Simulation summary

Formula  Space group  Method  Formation energy [eV per atom]
Cu2CdSnTe4  I-42m  r²SCAN  -0.28
orthorhombic GaAg₂MgBa  Imm2, No. 44  GGA-PBEsol  -0.25
orthorhombic GaRuZn  Pmmm, No. 47  SOGGA  -0.13
trigonal In₂PdY₃  P-3m1, No. 164  GGA-PBEsol  -0.60
tetragonal Al₂InP₂Sb  I-4m2, No. 119  LDA  -0.29
tetragonal Fe₂Na₂OSe₂  I4/mmm, No. 139  HSE  -1.20
cubic ZrBaF₆  Fm-3m, No. 225  LDA  -4.07
monoclinic Na₂TeSOF₄  Cm, No. 8  r²SCAN  -1.92
rhombohedral Pt₂KSe₃  R-3m, No. 166  LDA  -0.62
cubic YZn₂Sr  Fm-3m, No. 225  WC  -0.13
orthorhombic AlInAsP  P222₁, No. 17  PET-MAD-S 1.6 (machine-learned potential)  -0.50
rhombohedral Ag₂V₂C  R-3m, No. 166  GGA-PBEsol  -0.22